Computed values

GLLB-SC gives Ag₂ClBr (#166) (+3% equibiaxial strain in (0001)) a computed direct gap E_g,dir of 2.025 eV.

PBEsol predicts that HfTiSiGe (Pm) (-3% biaxial strain in the (001) plane) has a density of electronic states g(E) within roughly 0.2 eV on either side of the Fermi level of 0.356 states/eV per atom and a ⟨σ_∥⟩ (tension positive) of -8.105 GPa.

LDA gives KScHf2O6 (P4/mmm) a computed bandgap energy of 1.70 eV.

LAK gives FeBC (P63mc) (on the lattice of OsBC) a net magnetic moment μ of 1.00 Bohr magnetons per atom.